Calculated properties

## Na4Ag2ICl5 in C2/m
GGA-PBEsol results
density: 3.719 g/cm³
mean distance to the nearest neighbour: 2.733 Å
lattice constant a: 6.893 Å
lattice constant b: 12.04 Å
lattice constant c: 6.882 Å
β of the conventional cell: 106.8 °

## In8SeS7 in R3m
HSE06+D3 results
density: 4.614 g/cm³
mean distance to the nearest neighbour: 2.526 Å
lattice constant a: 7.798 Å
lattice constant c: 25.05 Å
mean distance from S to its 3 nearest neighbours: 2.520 Å
mean distance from Se to its 3 nearest neighbours: 2.620 Å

## Re₈ZrHf₃ in No. 156
r²SCAN results
density: 17.11 g/cm³
mean distance to the nearest neighbour: 2.731 Å
lattice constant a: 5.250 Å
lattice constant c: 8.604 Å
mean distance from Hf to its 16 nearest neighbours: 3.111 Å
mean distance from Zr to its 16 nearest neighbours: 3.115 Å

## PtNiVSi₃ in No. 24
r²SCAN results
density: 7.348 g/cm³
mean distance to the nearest neighbour: 2.379 Å
lattice constant a: 5.562 Å
lattice constant b: 5.629 Å
lattice constant c: 11.23 Å
mean distance from Ni to its 8 nearest neighbours: 2.367 Å

## AgLi₅Y₄La₂ in No. 139
r²SCAN results
density: 4.030 g/cm³
mean distance to the nearest neighbour: 3.227 Å
lattice constant a: 5.234 Å
lattice constant c: 23.34 Å
mean distance from Ag to its 13 nearest neighbours: 3.374 Å
mean distance from Li to its 13 nearest neighbours: 3.444 Å

## Ga₄Ag₄Se₇S in No. 1
HSE results
density: 5.426 g/cm³
mean distance to the nearest neighbour: 2.441 Å
lattice constant a: 6.750 Å
lattice constant b: 6.999 Å
lattice constant c: 8.390 Å
mean distance from S to its 4 nearest neighbours: 2.438 Å

## Cu₂GeSe₃ in No. 36
HSE results
density: 5.519 g/cm³
mean distance to the nearest neighbour: 2.380 Å
lattice constant a: 11.81 Å
lattice constant b: 6.843 Å
lattice constant c: 6.505 Å
mean distance from Ge to its 4 nearest neighbours: 2.398 Å
measured: Cu2GeSe3 (ZnS type): density = 5.65 g/cm³ (directly measured, not X-ray)

## Hf4N in Cmmm
r²SCAN results
density: 13.04 g/cm³
mean distance to the nearest neighbour: 2.228 Å
lattice constant a: 7.478 Å
lattice constant b: 7.600 Å
lattice constant c: 3.261 Å
mean distance from Hf to its nearest neighbour: 2.230 Å